P solute at the bcc Mo Σ17(530)[001] STGB, interstitial, 3.46 solute atoms per nm² / DFT-r2SCAN (remark: the solute changed the boundary's structure) / min. P-Mo interatomic distance, d<sub>min</sub> 2.37 angstrom / Bader charge q<sub>B</sub> of the P impurity -1.12 e / segregation-induced normal expansion of the grain boundary, relative to the undecorated boundary 0.31 angstrom